{"formula": "Ga2Yb", "sg": "#194", "xc": "r2SCAN", "shear modulus [GPa]": 51, "Young's modulus [GPa]": 120}
{"formula": "Sn2Ba3N2", "sg": "#11", "xc": "r2SCAN", "phonon-limited resistivity at 300 K [μΩ cm]": 56.4}
{"formula": "TaYSr2O6", "sg": "#225", "xc": "r2SCAN with the gap of HSE06, with independent particles", "highest principal long-wave refractive index": 1.95, "energy of the single oscillator that stands for its dispersion [eV]": 9.6}
{"formula": "BaFe2Al9", "sg": "P6/mmm", "case": "(11-21) surface", "xc": "r2SCAN", "work function [eV]": 3.93}
{"formula": "IrNiF6", "sg": "#148", "xc": "r2SCAN", "magnetic moment [μB per atom]": 0.38}
{"formula": "Mo2C", "sg": "#162", "xc": "isotropic Eliashberg theory in r2SCAN", "superconducting temperature by isotropic Eliashberg theory [K]": 15.2, "experimental value": "Mo2C (phase not stated): superconducting temperature 2.78 K (possibly carbon-deficient)"}
{"formula": "(10-10) ZrTe surface", "sg": "#187", "xc": "r2SCAN+rVV10", "surface energy [J/m²]": 1.50}
{"formula": "MoFe2Sr3O9", "sg": "#12", "xc": "r2SCAN+U", "volume [Å³ per atom]": 12.2}
{"formula": "ScSbO3", "sg": "#160", "xc": "r2SCAN", "density [g/cm³]": 4.82, "energy above competing phases [meV/atom]": 67, "cohesive energy [eV/atom]": 5.58}
{"formula": "Nb2Co3Ga2", "sg": "R3m", "xc": "PBEsol", "largest atomic moment [μB]": 0.65, "magnetisation [T]": 0.12, "size of the spin polarisation at Fermi level [%]": 100, "lead of parallel spins over the best other order [meV per magnetic atom]": 13}
{"formula": "InZnAsTe", "sg": "#31", "xc": "HSE06", "calculated band gap [eV]": 1.24}
{"formula": "barite-type BaSeO4", "xc": "r2SCAN+rVV10", "highest vibration at Γ, without the longitudinal shift [cm⁻¹]": 936, "scattering efficiency of the strongest Raman line between 120 and 400 cm⁻¹ [10⁻⁹ per cm and steradian]": 57.9, "share of the strongest Raman line between 120 and 400 cm⁻¹ in the spectrum's area [%]": 12, "scattering efficiency of all the Raman lines between 120 and 400 cm⁻¹, longitudinal ones aside [10⁻⁹ per cm and steradian]": 122.9}
{"formula": "ScLu3", "sg": "#194", "xc": "PBEsol", "density [g/cm³]": 8.92, "energy above competing phases [meV/atom]": 8, "states at Fermi level [per eV per atom]": 1.72}
{"formula": "Y2AsSe", "sg": "R-3m", "case": "(10-14) surface", "xc": "r2SCAN", "surface energy [J/m²]": 0.69}
{"formula": "Sr2Sc2O5", "sg": "Pbam", "xc": "r2SCAN", "formation energy [eV per atom]": -3.45}
{"formula": "Pb3Co2La9", "sg": "#164", "xc": "r2SCAN", "shear modulus [GPa]": 21, "Young's modulus [GPa]": 53}